## In3Al2As4P [R3m]
DFT-PBE results
remark: doubtful: the gap is so narrow that the bands may be inverted
hole eff. mass (directional harmonic avg.): 0.073 m_0